Computed values

Crystal & Space group & Case & Method & Remark & Result \\
\hline
tetragonal Be2SeS & P-4m2 & - & r²SCANh & - & theoretical band-gap energy 3.5 eV \\
YRu2 & P63/mmc & (11-22) surface & r²SCAN+rVV10 & - & work function 3.7 eV \\
cubic Zr3Zn3N & Fd-3m & - & r2SCAN meta-GGA & - & γ (most stable face and termination) 1.68 J/m2; work function of the most stable termination of the lowest-energy surface 3.97 eV \\
orthorhombic CdC2N4H8S2Br2 & Pnma & (100) surface plane & r²SCAN+rVV10 & - & surface energy γ 0.1 J/m2 \\
monoclinic Na2SnSe3 & P2_1/c & neutral missing Se atom & r2SCAN meta-GGA & - & net moment change per monovacancy (ΔM_vac) 0.00 μ_B \\
LaHfSbO6 & P312 & (0001) surface & r2SCAN meta-GGA & about 2.1 eV more on a face of like energy & semi-local DFT electron affinity (EA) 1.27 eV; ionisation potential from a semi-local functional 5.43 eV \\
monoclinic Ta2NbTe6 & C2/m & (20-1) surface plane & the study of adsorption in HSE06+D4 (starting from r²SCAN+rVV10's structures) & - & H adsorption energy (HSE06+D4) 0.25 eV \\
monoclinic SrMgP3O2N5 & P2_1/c & - & r2SCAN meta-GGA & - & magnetic moment 0.0 Bohr magnetons per atom \\
tetragonal Ti2NbO6 & P4_2/mnm & - & r2SCAN meta-GGA & - & formation energy -3.2 eV atom⁻¹ \\
tetragonal zinc orthotitanate & - & (110) surface plane & r²SCAN+rVV10 & - & ionization potential 6.2 eV \\
orthorhombic ZrFeAl & Amm2 & - & r²SCAN, from the Fermi surface & - & average plasma frequency 2.38 eV \\
rhombohedral lanthanum ferrite & - & (10-14) surface plane & the study of adsorption in HSE06+D4 (starting from r²SCAN's structures) & - & OH adsorption energy (HSE06+D4) 0.62 eV \\